r2SCAN ΔSCF on r2SCAN+rVV10 geometries gives a Si atom (in CH3Cl2Si; bonded to C and 2 Cl, and to Si of the surface) of reacted SiMeCl3 (split into CH3Cl2Si (on Si) and Cl (on Si)) on clean Si(100)-p(2×2) surface with asymmetric dimers (coverage = 0.85/nm2) (remark: its lab check passed, but had no case like this; other products may be lower) a Si 2p3/2 binding energy (referenced to the vacuum level of the adsorbate-free surface, calibrated to one measured line) of 106.64 eV, a silicon 2p3/2 core-electron binding energy shift (ΔCEBE) from the same level in the substrate of 2.39 eV, an initial-state contribution to the Si 2p3/2 core-level shift relative to the substrate peak of 1.40 eV and a Si 2p3/2 final-state shift vs. the substrate line of 0.99 eV.